| Crystal | Space group | Method | Result |
|---|---|---|---|
| tetragonal Ca<sub>2</sub>NiAl<sub>4</sub>Si<sub>2</sub> | I4/mmm | r²SCAN | ρλ along the worst axis 57.5 ×10⁻¹⁶ Ω m² |
| Sr3Ag8In3 | C2/m | r²SCAN | ρλ along the worst axis 25.4 ×10⁻¹⁶ Ω m² |
| tetragonal CaAg<sub>4</sub>Al<sub>8</sub> | I4/mmm | r²SCAN | ρλ along the worst axis 20.6 ×10⁻¹⁶ Ω m² |
| tetragonal MgIr<sub>2</sub>Al<sub>2</sub> | P4/mbm | r²SCAN | ρλ along the worst axis 15.5 ×10⁻¹⁶ Ω m² |
| tetragonal Ca<sub>5</sub>Sn<sub>3</sub> | I4/mcm | r²SCAN | ρλ along the worst axis 65.5 ×10⁻¹⁶ Ω m²; current spin polarization -6 % |
| tetragonal MgMnIr<sub>2</sub> | P4/mmm | r²SCAN | ρλ along the worst axis 17.1 ×10⁻¹⁶ Ω m² |
| tetragonal Pt<sub>3</sub>Zn<sub>2</sub> | P4/mmm | r²SCAN | ρλ along the worst axis 14.2 ×10⁻¹⁶ Ω m² |
| monoclinic Mn<sub>2</sub>AgAu<sub>6</sub> | C2/m | r²SCAN | ρλ along the worst axis 23.3 ×10⁻¹⁶ Ω m² |